DFT results

We ran DFT (r2SCAN) on La3 Ni4 Si4 (Immm, orthorhombic) and found that its total magnetic moment per atom is 0.00 μB per atom.